Calculated properties

NiPd₃Au₂ (Cmmm) / DFT (r2SCAN) / mean atomic volume 15.2 Å^3/atom
HfNi₇P₂ (I4/mmm) / DFT (r2SCAN) / mean atomic volume 12.1 Å^3/atom
Rb₂ScPuS₄ (P2/m) / r2SCAN+rVV10 / mean atomic volume 26.2 Å^3/atom
Y₃Ir₂PtIn₂Sn (Amm2) / DFT (r2SCAN) / mean atomic volume 21.3 Å^3/atom
Ti₂Co₂Zn (P4/mbm) / DFT (r2SCAN) / mean atomic volume 13.5 Å^3/atom
YSn₅ (Pmmn) / DFT (r2SCAN) / mean atomic volume 26.4 Å^3/atom
Ca₃Rh₂Ge₇ (Cmmm) / DFT (r2SCAN) / mean atomic volume 19.9 Å^3/atom
LaInGe₂ (P4₂mc) / DFT (r2SCAN) / mean atomic volume 24.5 Å^3/atom